Computed values

- (101) face of alpha-cristobalite SiO2 carrying 4.9 hydroxyls per square nanometre as single silanols, N atom (in a molecule with no bond to the surface; bonded to 2 C and Hf; one of 4 alike) of intact adsorbed Hf(NEtMe)4, 0.61 nm⁻² coverage: r2SCAN ΔSCF on r2SCAN+rVV10 geometries (remark: not checked against measurements; at best metastable, as a reacted form is lower) N 1s CLS (reference: N bound to 2 C and 1 Hf in gas-phase TEMAHf) 0.21 eV